First-principles data

Q: What does r²SCAN give for the CsLuO2(0001) surface (P6_3/mmc)?
A: The surface energy σ is 0.3 J/m2.

Task: estimate the r²SCAN+rVV10 result for Ga12SbAs2P9 (Cm).
Answer: shear modulus G 52 GPa and Young's modulus of elasticity 130 GPa

Q: What does r²SCAN give for Co2ZnSi (P4/mmm)?
A: The bulk modulus B is 197 GPa.

Q: What does r²SCAN give for the Ta5GaSi3(031) surface (Pnma)?
A: The surface energy σ is 2.1 J/m2.